DFT results

Zr12Sn2WTcO32 (Fmm2) / r2SCAN / magnetic moment per atom: 0.00 μ_B/atom
Y8In7SbO24 (P-1) / r2SCANh / mean atomic volume: 13.0 Å3/atom
Ga1 Rb1 Se2 (#15) / r2SCAN+rVV10 / bulk modulus B: 18 GPa
Cu13 O7 (#2) / r2SCAN+U+rVV10 / mass density: 6.23 g/cc / decomposition energy (negative if stable): 30 meV atom⁻¹
Se3 Y2 (#12) / r2SCAN+rVV10 / mass density: 4.85 g/cc / decomposition energy (negative if stable): 53 meV atom⁻¹ / cohesive energy per atom: 5.50 eV/atom; vs measured: Se3 Y2 (Fddd): density = 5.13 g/cm³
ScZrMnAl3 (R3m) / r2SCAN / bulk modulus B: 101 GPa
Ga5 O16 Ti6 (#166) / r2SCAN / formation energy from the elements: -2.64 eV/atom
LuScO3 (R-3) / r2SCAN / formation energy from the elements: -3.81 eV/atom
Ga1 Mg1 P1 Se1 (#160) / r2SCAN+rVV10 / mass density: 3.69 g/cc / decomposition energy (negative if stable): 131 meV atom⁻¹ / cohesive energy per atom: 3.64 eV/atom
As4 C16 Zr19 (#12) / r2SCAN / formation energy from the elements: -0.99 eV/atom
Ag1 Be4 O7 Sb1 (#186) / r2SCAN / mass density: 5.47 g/cc / decomposition energy (negative if stable): -13 meV atom⁻¹ / cohesive energy per atom: 5.40 eV/atom
As7 In23 Mn1 Se24 Te1 (#8) / r2SCAN+rVV10 / mass density: 5.30 g/cc / decomposition energy (negative if stable): 26 meV atom⁻¹ / cohesive energy per atom: 3.31 eV/atom
Al4 Be3 O9 (#2) / r2SCAN / formation energy from the elements: -3.05 eV/atom
CoMn4N4 (I4/mmm) / r2SCAN (remark: the magnetic order is undecided) / magnetic moment per atom: 0.11 μ_B/atom
K2Mn(SO4)F3 (Pbcn) / r2SCAN+U / formation energy from the elements: -2.42 eV/atom
Ca6 Hf1 S8(110) (#225) / r2SCAN / adsorption energy of intact H2 (r²SCAN): -0.13 eV